Within r2SCAN+rVV10, CuPS in Pnma is found to have an electronic density of states near the Fermi level (within about 0.4 eV) of 0.079 states/eV per atom.
A neutral Ti vacancy defect (VTi) (site 1 of 3) in Ti5Ru6Al in Immm (24-atom host supercell) was studied in GGA-PBEsol, where its electronic density of states near the Fermi level (within about 0.4 eV) equals 0.603 states/eV per atom.
Within optPBE-vdW, Nb incorporated on the Hf sublattice (NbHf) in HfTi4C2N3 in I4mm (substituted fraction x = 1/5) is found to have an electronic density of states near the Fermi level (within about 0.4 eV) of 0.349 states/eV per atom.
Within SG4, Ba substituting for La (site 1 of 2) in MgLa3In12 in P4/mmm (1 in 6) is found to have an electronic density of states near the Fermi level (within about 0.4 eV) of 0.463 states/eV per atom.
CaPdAs2 in P21/m was studied in r²SCAN, where its electronic density of states near the Fermi level (within about 0.4 eV) equals 0.329 states/eV per atom.
Na incorporated on the Hf sublattice (NaHf) in Hf2Si in I4/mcm (substituted fraction x = 1/16) was studied in r²SCAN, where its electronic density of states near the Fermi level (within about 0.4 eV) equals 0.565 states/eV per atom.
Within GGA-PBEsol, a neutral B interstitial (B_{i}) in Ti3GaN2 in P63/mmc (48-atom host supercell) is found to have an electronic density of states near the Fermi level (within about 0.4 eV) of 0.437 states/eV per atom.
Within GGA-PBEsol, Mg8SbAs3N2 in Amm2 is found to have an electronic density of states near the Fermi level (within about 0.4 eV) of 0.434 states/eV per atom and an alloy formation enthalpy from the I4/mmm parent compounds Mg4Sb2N and Mg4As2N of 12.09 meV/atom.
Within GGA-PBEsol, the neutral Ge self-interstitial (Ge_{i}) in Sn7Ge4Si in P3m1 (36-atom host supercell) is found to have an electronic density of states near the Fermi level (within about 0.4 eV) of 0.251 states/eV per atom.
MgTiPt6 in P4/mmm was studied in HSE, where its electronic density of states near the Fermi level (within about 0.4 eV) equals 0.470 states/eV per atom.
TaSn2S3Te3 in Cm was studied in HSE06+D3(BJ), where its electronic density of states near the Fermi level (within about 0.4 eV) equals 0.270 states/eV per atom.
Within HISS, Au substituting for Pd (next to 8 Pd and 4 Sn) in Pd2AgSn in P4/mmm (1 in 16) is found to have an electronic density of states near the Fermi level (within about 0.4 eV) of 0.371 states/eV per atom.
A neutral Cu vacancy in Nb2CuZn3 in P63/mmc (36-atom cell) was studied in HSE, where its electronic density of states near the Fermi level (within about 0.4 eV) equals 0.640 states/eV per atom.
Within r²SCAN, Ir5Ni in P4/mmm is found to have an electronic density of states near the Fermi level (within about 0.4 eV) of 1.020 states/eV per atom.
A neutral Nb-on-Pt antisite (NbPt) in NbMo4Pt2Cu in P-4m2 (32-atom host supercell) was studied in AM05, where its electronic density of states near the Fermi level (within about 0.4 eV) equals 0.764 states/eV per atom.
A neutral Ca-on-Al antisite (CaAl) in CaMg8Al4 in C2/m (26-atom host supercell) was studied in GGA-PBEsol, where its electronic density of states near the Fermi level (within about 0.4 eV) equals 0.427 states/eV per atom.